Calculated properties

According to Boltzmann equation in r²SCAN+U, FePtSbO6 (space group P-31c) has an off-diagonal share of the phonon thermal conductivity at 300 K in an r2SCAN+U BTE calculation of 3.30 % and an average frequency-normalised phonon broadening at 300 K from r2SCAN+U Boltzmann transport calculations of 0.80 %.

According to DFT (r2SCAN), Fe3GaGe2 (space group P6/mmm, no. 191) has an incompressibility of 127 GPa.

At the DFT (r2SCAN) level, La3OZn (space group Cmcm, no. 63) shows a formation energy from the elements of -1.3 eV/atom.

At the DFT (r2SCAN) level, B2CoMn2 (space group Cmmm, no. 65) shows an incompressibility of 220 GPa.